First-principles data

Within r2SCAN+rVV10, Sr2(C2HO4)2(C2O4)·2H2O (P21/c) is found to have a m_e* of 3.60 m_0.
Within r2SCAN+U, ZnScVO4 (zinc scandium vanadium oxide) (C2/m) is found to have a density of 4.76 g/cm3.
Within DFT-r2SCAN, the 119Sn Mössbauer effect in Mg6Ga5Sn intermetallic (Cmmm) is found to have a Sn isomer shift relative to CaSnO3 or SnO2 of 2.24 mm/s, a nuclear quadrupole splitting of Sn of 0.68 mm/s, a main component V_zz of the EFG tensor at Sn of -8.12 ×10²¹ V/m² and an asymmetry parameter of the electric field gradient at Sn of 0.28.
ZnBaOSe (Cmcm) was studied in r2SCAN shifted to the HSE06 gap, where its zero-frequency electronic refractive index equals 2.23, its high-frequency dielectric constant ε_∞ equals 4.99, its real part of the complex refractive index at 589 nm equals 2.33, its zero-frequency electronic birefringence Δn(0) equals 0.178, its Δn(589 nm) equals 0.221 and its V-number equals 17.
Within r2SCAN+U, NiCrSbO6 (P42nm) is found to have a mean atomic volume of 10.3 Å³/atom.
GdSbTe3 (R3m) was studied in r2SCAN+rVV10, where its valence-band separation E_v1 − E_v2 within the VBM spin channel equals 0.35 eV.
Within r2SCAN+rVV10, Ir2Y6Te3Se (C2/m) is found to have a 4d-projected electron count per Y site in the occupied bands of 2.0, a centroid of the occupied Y 4d PDOS (E_F = 0) of -3.01 eV, a 5d-projected electron count per Ir site in the occupied bands of 8.2, a centroid of the occupied Ir 5d PDOS (E_F = 0) of -2.66 eV, a 5s-projected electron count per Te site in the occupied bands of 1.7 and a centroid of the occupied Te 5s PDOS (E_F = 0) of -11.96 eV.
Within DFT-r2SCAN, Zr3Rh2Ga4 intermetallic (P-6) is found to have a real permittivity ε′ at 633 nm of 2.7 and an absorptive part ε_2 of the complex permittivity for 633 nm light of 28.
AlMoO4 (aluminum molybdenum oxide) (Cmmm) was studied in DFT-HSE06, where its computed band gap equals 1.93 eV.
The 189Os Mössbauer effect in C10H10Cl6N2Os (Ibam) was studied in r2SCAN+rVV10, where its isomer shift δ at the Os site referred to the iridium-189 source equals 0.94 mm/s.
SrCa2AsCl3 (P4/mmm) was studied in r2SCAN+rVV10 shifted to the HSE06 gap, where its zero-frequency electronic refractive index equals 2.02, its high-frequency dielectric constant ε_∞ equals 4.10, its real part of the complex refractive index at 589 nm equals 2.18, its zero-frequency electronic birefringence Δn(0) equals 0.033, its Δn(589 nm) equals 0.073 and its direct absorption edge (α = 1 μm⁻¹) equals 2.40 eV.
Mg14FeVO16 (magnesium iron vanadium oxide) (Pmmm) was studied in r2SCAN+U, where its maximum sphere-projected spin moment equals 3.40 μB.
SnNa2SiS4 (Pmn21) was studied in r2SCAN+rVV10 shifted to the HSE06 gap, where its direct absorption edge (α = 1 μm⁻¹) equals 3.09 eV, its computed blueshift of the absorption onset from the bandgap equals 0.23 eV, its direct absorption edge (α = 10 μm⁻¹) equals 3.11 eV, its linear absorption coefficient (direct transitions, 589 nm) equals 0.00 per μm and its ideal solar cell efficiency η (thickness L = 0.5 μm, direct absorption) equals 3.3 %.
Within r2SCAN shifted to the HSE06 gap, Y3AsS6 (Cmc21) is found to have a zero-frequency electronic refractive index of 2.56, a high-frequency dielectric constant ε_∞ of 6.58, a real part of the complex refractive index at 589 nm of 2.80, a zero-frequency electronic birefringence Δn(0) of 0.076, a Δn(589 nm) of 0.190 and a direct absorption edge (α = 1 μm⁻¹) of 2.61 eV.
Within r2SCAN+rVV10, La6AsP2S3 (C2/m) is found to have a mean La Bader volume of 22.6 Å^3, a mean As Bader volume of 33.5 Å^3, a mean P Bader volume of 31.8 Å^3 and a mean S Bader volume of 29.5 Å^3.
Rb4SrPu3O12 (rubidium strontium plutonium oxide) (Im-3m) was studied in r2SCAN+U, where its total magnetic moment per atom equals 0.30 μ_B/atom.